Computed values

r2SCAN meta-GGA gives Vac_Sc⁰ (site 7 of 7) in orthorhombic Sc14HfTi in Amm2, orthorhombic (32 atoms per supercell, pure elements as reference) an E_f of 2.34 eV.
r2SCAN meta-GGA predicts that Ge_P in monoclinic KNbP2O8 in C2/c, monoclinic (1/8 substitution) has a net μ_spin per cell of 1 μ_B and a largest local magnetic moment (spin contribution) of 0.625 μ_B.
PBEsol+DMFT gives tetragonal CoPt in P4/nmm, tetragonal a largest paramagnetic-state d-shell local moment at long times of 1.267 μ_B, a largest instantaneous d-electron local moment of 1.772 μ_B and a ratio of the quasiparticle effective mass to the band mass of 3.111.
HISS gives the (110) surface of Sc2MoMn in P4mm (4.3 Å film) a work function Φ of 3.90 eV.
r2SCAN meta-GGA predicts that monoclinic In2PSb in P21/m, monoclinic has a density of states N(E) averaged over approximately E_F ± 0.2 eV of 0.371 states/eV per atom.
optB88-vdW predicts that gray tin (tin) has a density of states N(E) averaged over approximately E_F ± 0.4 eV of 0.105 states/eV per atom.
MACE-MPA-0 (machine-learned potential) predicts that S_Au⁰ in monoclinic NaAuS2O8 in P21/c, monoclinic (48 atoms per supercell, pure elements as reference) has an E_f of 0.40 eV.
PBEsol+DMFT predicts that orthorhombic ScCoP in Pnma, orthorhombic has a largest paramagnetic-state d-shell local moment at long times of 0.213 μ_B, a largest instantaneous d-electron local moment of 1.397 μ_B and a ratio of the quasiparticle effective mass to the band mass of 1.292.
HSEsol gives the (100) surface of Mg5Zn4 in I4/mmm (13.1 Å film) a theoretical electronic band gap of 0.00 eV.
r²SCAN+SOC gives tetragonal TiTa2(110) surface in I4/mmm, tetragonal (7.0 Å thick) a work function Φ of 4.84 eV.
HSE06+D3 gives a sheet of InGaSeTe in P3m1 (2 layers) a cleavage energy of 0.19 J m⁻².
TASK gives Mn6Fe6Pt2CoNi in I4mm a density of states N(E) averaged over approximately E_F ± 0.4 eV of 0.663 states/eV per atom, a spin polarization around the Fermi energy of -62.60 % and a largest local magnetic moment (spin contribution) of 3.882 μ_B.
HISS predicts that Se_S (next to 2 Mo and 1 Zr) in orthorhombic Zr2WMoS8 in Pmm2, orthorhombic (1/16 substitution) has a density of states N(E) averaged over approximately E_F ± 0.4 eV of 0.296 states/eV per atom.
PET-MAD-S 1.6 (machine-learned potential) predicts that Vac_Nb⁰ (8-fold site) in monoclinic Nb2Te3 in P21/m, monoclinic (30-site supercell, μ_Te at the Te-rich limit) has an E_f of -0.48 eV.
HSE06 hybrid DFT predicts that substitutional vanadium on the Nb site (site 2 of 3) in monoclinic Nb3WS8 in Cm, monoclinic (1/9 substitution) has a density of states N(E) averaged over approximately E_F ± 0.4 eV of 0.183 states/eV per atom, a spin polarization around the Fermi energy of -76.72 % and a largest local magnetic moment (spin contribution) of 1.653 μ_B.
PET-OMat-S (machine-learned potential) gives CrPd3Cu3 in P63/m (remark: not the ground state) a heat of formation of -0.01 eV per atom.
PBEsol+DMFT predicts that rhombohedral Ti2In2P in R-3m, rhombohedral has a largest paramagnetic-state d-shell local moment at long times of 0.138 μ_B, a largest instantaneous d-electron local moment of 1.650 μ_B and a ratio of the quasiparticle effective mass to the band mass of 1.178.
DFT-LDA gives orthorhombic Ti3Nb3Ge4 in Amm2, orthorhombic a density of states N(E) averaged over approximately E_F ± 0.4 eV of 0.476 states/eV per atom.
DFT (PBEsol) predicts that monoclinic In5P2As2Sb in Cm, monoclinic has a shear modulus (VRH average) of 27.09 GPa, a Hill-averaged Young's modulus of 70.01 GPa, a ν (Hill average) of 0.292, a Vickers hardness H_V from an empirical formula of 4.090 GPa, a longitudinal sound velocity v_l (polycrystalline) of 4.153 km/s and a transverse sound velocity v_t of the polycrystalline aggregate of 2.250 km/s.
WC predicts that Cr_V in monoclinic CaV2O6 (calcium metavanadate) in C2/m, monoclinic (Cr doping level: 8.33%) has a net μ_spin per cell of 1 μ_B and a largest local magnetic moment (spin contribution) of 0.882 μ_B.
r2SCAN meta-GGA gives trigonal Rb2KRhCl6(11-20) surface in P-3m1, trigonal (10.5 Å thick) an E_vac − E_VBM of 5.92 eV.
DFT (PBEsol) predicts that cubic RuRhAlSi in F-43m, cubic has a V/N of 12.7 A^3/atom.
DFT (PBEsol) predicts that monoclinic Y3GaAl3N7 in Cm, monoclinic has an electron band mass of 0.29 m_e.
DFT (PBEsol) predicts that tetragonal FeCo3(100) surface in I4/mmm, tetragonal (7.0 Å thick) has a density of states N(E) averaged over approximately E_F ± 0.2 eV of 1.262 states/eV per atom, a spin polarization around the Fermi energy of -67.46 % and a largest local magnetic moment (spin contribution) of 2.877 μ_B.